DFT results

Q: What does PBEsol (partly with r2SCAN force constants) + T-matrix and Boltzmann transport give for the point defect Y_C in 4H-SiC (off-center Y_C at the k site of the 4H polytype, +2 charge state with 1 unpaired electron, without free-carrier scattering, isotropic average) (remark: the same calculation in r2SCAN missed its lab check on dopants that give free carriers; the defect's scattering is probably a little low; leaves out scattering by the defect's spin or reorientation; rough, as it's largely extrapolated to long waves; from a small supercell, whose images affect the defect strongly)?
A: The lattice thermal conductivity at 300 K for a defect concentration of 1 × 10²¹ cm⁻³ is 35.0 W/mK.